{"formula": "B-Ta2O5", "sg": "C2/c", "case": "+2% biaxial strain in the (100) plane, other dimensions held", "xc": "HSE06", "theoretical energy gap [eV]": 4.5, "lab value": "unstrained Ta2O5 (phase not stated): band gap = 3.9 eV"}